Calculations on O vacancy near the amorphous HfO$_2$/amorphous In$_2$O$_3$ interface (0.0 Å from interface 1 on the amorphous HfO$_2$ side) with r2SCAN (remark: one site in one model; shallow levels aren't counted; a lower structure may be missing) yield a stable charge across the gap of amorphous In2O3 of 2 e.